Q: What does r²SCAN give for WTcIr$_2$ [Cmcm]?
A: The bulk resistivity times mean free path along the axis where the product is largest is 13.3 ×10⁻¹⁶ Ω m².

Task: estimate the r²SCAN result for La$_9$Mg$_5$Ni$_4$ [P4/mmm].
Answer: bandwidth of hyperbolic dispersion 0.00 eV and average interband dielectric loss factor ε″ over the 800–2500 nm band 45

Task: estimate the r²SCAN result for Sc2MnZn [P4/mmm].
Answer: compression modulus 71 GPa

Q: What does r²SCAN give for CsCu$_3$MnSe$_4$ [P2$_1$/m]?
A: The average net Bader charge per Cs atom is 0.83 e, the average net Bader charge per Cu atom is 0.41 e, the average net Bader charge per Mn atom is 1.04 e and the average net Bader charge per Se atom is -0.78 e.

Task: estimate the r²SCAN result for NiGe [P6/mmm].
Answer: number of electrons in occupied 3d states per Ni atom 8.9, E$_F$-referenced center of mass of the occupied Ni 3d partial DOS -2.59 eV, number of electrons in occupied 4s states per Ge atom 1.5, E$_F$-referenced center of mass of the occupied Ge 4s partial DOS -9.38 eV, number of electrons in occupied 4p states per Ge atom 2.8 and E$_F$-referenced center of mass of the occupied Ge 4p partial DOS -4.32 eV

Q: What does r²SCAN give for Zr$_2$NiSn [P2$_1$/m]?
A: The ħω_p (intraband, unscreened) is 3.44 eV, the minimum unscreened ħω_p over polarizations is 2.67 eV, the lowest plasmon frequency is 15.71 eV, the solar absorptance of an opaque sample is 47 %, the T$_{lum}$ (film thickness 10 nm) is 32 % and the bandwidth of hyperbolic dispersion is 0.00 eV.

Q: What does r²SCAN give for VIr$_4$Ga$_3$ [I4/mmm]?
A: The real permittivity ε′ at 633 nm is 8.0 and the ε$_2$ at 633 nm is 33.

Q: What does r²SCAN give for NaYMgWO$_6$ [P2$_1$]?
A: The elastic stiffness C11 is 243 GPa, the elastic stiffness C12 is 95.1 GPa, the elastic stiffness C13 is 89.1 GPa, the elastic stiffness C22 is 242 GPa, the elastic stiffness C23 is 90.6 GPa and the elastic stiffness C33 is 233 GPa.

Task: estimate the r²SCAN result for Ba$_2$RhPtSn$_4$ [Amm2].
Answer: minimum rhodium–tin bond distance d$_{min}$ 2.74 angstrom, minimum platinum–tin bond distance d$_{min}$ 2.78 angstrom, minimum barium–rhodium bond distance d$_{min}$ 3.44 angstrom and minimum barium–platinum bond distance d$_{min}$ 3.46 angstrom

Q: What does r²SCAN give for Y$_3$Pt$_4$Ga$_2$ [C2/m]?
A: The interband contribution to ε$_2$ at 0.5 eV is 78, the interband contribution to ε$_2$ at 0.75 eV is 52, the interband contribution to ε$_2$ at 1 eV is 37, the interband contribution to ε$_2$ at 1.25 eV is 27, the interband contribution to ε$_2$ at 1.5 eV is 20 and the interband contribution to ε$_2$ at 2 eV is 13.

Q: What does r²SCAN give for V$_3$Fe$_3$Al$_2$ [R3m]?
A: The elastic stiffness C11 is 344 GPa, the elastic stiffness C12 is 97.1 GPa, the elastic stiffness C13 is 99.1 GPa, the elastic stiffness C33 is 355 GPa, the elastic stiffness C44 is 127 GPa and the elastic stiffness C14 is -9.5 GPa.

Q: What does r2SCAN+rVV10 shifted to the HSE06 gap give for NaLi$_2$AsSe$_4$ [I-42m]?
A: The ordinary-ray index of refraction at a wavelength of 589 nm is 2.61 and the refractive index n in the crystallographic c direction at λ = 589 nm is 2.48.